First-principles data

[PBE+D3+U] tetragonal ZnSnO2 [P4mm], under 1 GPa pressure (remark: doubtful): directional harmonic mean hole mass ⟨1/mh*⟩⁻¹ = 0.894 m_e
[optB86b-vdW] monoclinic Zn2Mg5O7 [C2/m]: directional harmonic mean hole mass ⟨1/mh*⟩⁻¹ = 1.587 m_e
[DFT (PBE)] Ag3BiS3 [R3c]: directional harmonic mean hole mass ⟨1/mh*⟩⁻¹ = 0.524 m_e
[revTPSS] monoclinic Al2Ga3InSb6 [Cm] (remark: doubtful: the gap is so narrow that the bands may be inverted): directional harmonic mean hole mass ⟨1/mh*⟩⁻¹ = 0.080 m_e
[DFT (PBE)] Al2AsSb [R3m]: directional harmonic mean hole mass ⟨1/mh*⟩⁻¹ = 0.178 m_e, Hill shear modulus = 33.09 GPa, Hill-averaged Young's modulus = 82.99 GPa, elastic modulus C11 = 104.8 GPa, elastic modulus C12 = 33.33 GPa
[DFT (r2SCAN)] cubic ordered Ga0.25Al0.75N [P-43m]: directional harmonic mean hole mass ⟨1/mh*⟩⁻¹ = 0.644 m_e
[DFT (r2SCAN)] monoclinic GaScO3 [Cm] (remark: doubtful): directional harmonic mean hole mass ⟨1/mh*⟩⁻¹ = 1.949 m_e
[DFT (PBE)] rhombohedral HfCdP2 [R3m], under 1 GPa pressure (remark: doubtful): directional harmonic mean hole mass ⟨1/mh*⟩⁻¹ = 0.870 m_e
[DFT (PBEsol)] cubic SnHfSr2O6 [Fm-3m] (remark: doubtful): directional harmonic mean hole mass ⟨1/mh*⟩⁻¹ = 1.157 m_e
[DFT (PBE)] monoclinic titanium orthosilicate [P2] (remark: doubtful): directional harmonic mean hole mass ⟨1/mh*⟩⁻¹ = 2.977 m_e
[DFT (PBEsol)] Ca2TiSnO6 [P4/mmm] (remark: doubtful): directional harmonic mean hole mass ⟨1/mh*⟩⁻¹ = 1.125 m_e
[PBE+D3(BJ)] orthorhombic germanium diselenide [Ibam] (remark: doubtful): directional harmonic mean hole mass ⟨1/mh*⟩⁻¹ = 0.460 m_e
[PBE+D3] Ga3P2As [P3m1]: directional harmonic mean hole mass ⟨1/mh*⟩⁻¹ = 0.148 m_e
[DFT (PBEsol)] monoclinic ordered YTa0.5Nb0.5O4 [C2], -2.25% biaxial strain parallel to (100) (remark: doubtful): directional harmonic mean hole mass ⟨1/mh*⟩⁻¹ = 2.056 m_e
[PW91] NaLiTaNbO6 [R3]: directional harmonic mean hole mass ⟨1/mh*⟩⁻¹ = 2.442 m_e
[DFT (PBEsol)] monoclinic ordered GaP0.4As0.4Sb0.2 [Cm]: directional harmonic mean hole mass ⟨1/mh*⟩⁻¹ = 0.104 m_e